rev-vdW-DF2 run on PO on Ru(10-15) finished: shortest bond from adsorbate O to surface Ru = 2.23 Å, shortest bond from adsorbate P to surface Ru = 2.38 Å, O-P bond length within the adsorbate = 1.57 Å
r2SCAN+rVV10 run on CF3COOH/RuO2(110), clean surface, molecular adsorbate, areal density 0.85 nm⁻² (remark: the slab's magnetism is unchecked; the slab's magnetism is probably much exaggerated; at best metastable, as a reacted form is lower in r2SCAN+rVV10) finished: shortest bond from adsorbate O to surface Ru = 2.12 Å, shortest hydrogen bond (O-H···O, from the adsorbate's H to the acceptor) = 1.73 Å, largest change in C-O bond length on adsorption = -0.042 Å, largest change in O-H bond length on adsorption = 0.032 Å, largest change in C-F bond length on adsorption = -0.006 Å
vdW-DF2 run on SiMe3(OH) adsorbed on bare RuAl(110), molecular adsorbate, areal density 1.00 nm⁻² finished: shortest bond from adsorbate O to surface Ru = 2.44 Å